Pd6GeBi (P4/mmm) by DFT-r2SCAN => plasma frequency 3.45 eV, rms Fermi velocity 4.37 ×10⁵ m/s, resistivity times mean free path 19.4 ×10⁻¹⁶ Ω m², lowest plasma frequency 3.14 eV, highest plasma frequency 3.60 eV, resistivity times mean free path along best axis 17.6 ×10⁻¹⁶ Ω m²
Ta2GaC MAX phase by DFT-r2SCAN => plasma frequency 4.98 eV, rms Fermi velocity 5.92 ×10⁵ m/s, resistivity times mean free path 13.0 ×10⁻¹⁶ Ω m², lowest plasma frequency 2.81 eV, highest plasma frequency 5.76 eV, resistivity times mean free path along best axis 9.94 ×10⁻¹⁶ Ω m²
LuPt2Si2 (I4/mmm, no. 139) by DFT-r2SCAN => plasma frequency 5.19 eV, rms Fermi velocity 5.81 ×10⁵ m/s, resistivity times mean free path 11.2 ×10⁻¹⁶ Ω m², lowest plasma frequency 4.83 eV, highest plasma frequency 5.84 eV, resistivity times mean free path along best axis 9.16 ×10⁻¹⁶ Ω m²
GdNiGe3 (Cmmm, no. 65) by DFT-r2SCAN => plasma frequency 3.77 eV, rms Fermi velocity 6.37 ×10⁵ m/s, resistivity times mean free path 24.0 ×10⁻¹⁶ Ω m², lowest plasma frequency 2.21 eV, highest plasma frequency 4.34 eV, resistivity times mean free path along best axis 18.3 ×10⁻¹⁶ Ω m²
CaPd4In6 (I-42m, no. 121) by DFT-r2SCAN => plasma frequency 3.63 eV, rms Fermi velocity 4.60 ×10⁵ m/s, resistivity times mean free path 18.3 ×10⁻¹⁶ Ω m², lowest plasma frequency 3.51 eV, highest plasma frequency 3.69 eV, resistivity times mean free path along best axis 17.7 ×10⁻¹⁶ Ω m²
Y9Pt13 (C2/m, no. 12) by DFT-r2SCAN => plasma frequency 2.96 eV, rms Fermi velocity 4.48 ×10⁵ m/s, resistivity times mean free path 26.8 ×10⁻¹⁶ Ω m², lowest plasma frequency 2.67 eV, highest plasma frequency 3.32 eV, resistivity times mean free path along best axis 22.3 ×10⁻¹⁶ Ω m²
Sr2NiAgP2 (P-6m2, no. 187) by DFT-r2SCAN => plasma frequency 3.38 eV, rms Fermi velocity 5.42 ×10⁵ m/s, resistivity times mean free path 26.5 ×10⁻¹⁶ Ω m², lowest plasma frequency 0.30 eV, highest plasma frequency 4.13 eV, resistivity times mean free path along best axis 17.9 ×10⁻¹⁶ Ω m²
ScPd2Au (Pmmn) by DFT-r2SCAN => plasma frequency 4.59 eV, rms Fermi velocity 5.86 ×10⁵ m/s, resistivity times mean free path 14.4 ×10⁻¹⁶ Ω m², lowest plasma frequency 4.06 eV, highest plasma frequency 5.48 eV, resistivity times mean free path along best axis 10.7 ×10⁻¹⁶ Ω m²
Rb2Cd3ZnF12 (R-3m, no. 166) by DFT-r2SCAN => plasma frequency 1.44 eV, rms Fermi velocity 2.49 ×10⁵ m/s, resistivity times mean free path 63.4 ×10⁻¹⁶ Ω m², lowest plasma frequency 1.44 eV, highest plasma frequency 1.45 eV, resistivity times mean free path along best axis 60.8 ×10⁻¹⁶ Ω m²
Y2HfNi9 (R-3m, no. 166) by DFT-r2SCAN => plasma frequency 2.67 eV, rms Fermi velocity 2.10 ×10⁵ m/s, resistivity times mean free path 17.9 ×10⁻¹⁶ Ω m², lowest plasma frequency 2.59 eV, highest plasma frequency 2.71 eV, resistivity times mean free path along best axis 17.7 ×10⁻¹⁶ Ω m²
MnFe3Pt12 (P4/mmm, no. 123) by DFT-r2SCAN => plasma frequency 4.30 eV, rms Fermi velocity 3.64 ×10⁵ m/s, resistivity times mean free path 10.5 ×10⁻¹⁶ Ω m², lowest plasma frequency 3.66 eV, highest plasma frequency 4.59 eV, resistivity times mean free path along best axis 9.34 ×10⁻¹⁶ Ω m²
Zr2InB2 (Cmmm, no. 65) by DFT-r2SCAN => plasma frequency 4.21 eV, rms Fermi velocity 5.52 ×10⁵ m/s, resistivity times mean free path 16.9 ×10⁻¹⁶ Ω m², lowest plasma frequency 3.79 eV, highest plasma frequency 4.67 eV, resistivity times mean free path along best axis 14.3 ×10⁻¹⁶ Ω m²